Q: What does optB88-vdW//r²SCAN+rVV10 give for the reaction Mo(C6H6)2 → C12H11Mo* + H* (by C-H scission) at a full inhibitor layer of butanethiol (bound by BuSH → C4H9S* + ½ H2; 6.1 per nm²) on bare W(110) (1.48 nm² cell) (remark: not checked against measurements; from a constrained structure, not a true saddle; the inhibitors move aside, over an unknown barrier)?
A: The surface reaction barrier starting from the adsorbed state is 7.02 eV.

Task: estimate the HSE06-D3(BJ)//r²SCAN+rVV10 result for the reaction LaCp3 → La(C5H5)2* + C5H5* (LaCp3 = tris(cyclopentadienyl)lanthanum) on amorphous HfO2 film surface with an areal OH density of 6.7/nm² (1.19 nm² surface unit cell) (remark: r2SCAN+rVV10 missed its lab check on barriers; one patch of a glass that a learned potential made).
Answer: surface reaction barrier starting from the adsorbed state 0.66 eV and transition-state level, with the zero of energy at the separated reactants -1.18 eV